First-principles data

| Crystal | Symmetry | Functional | Cell volume per atom [Å³ per atom] |
|---|---|---|---|
| Al2GaSbP2 | Cm, #8 | r²SCAN | 23.0 |
| Ni3IrZr2 | R-3m, #166 | GGA-PBEsol | 14.2 |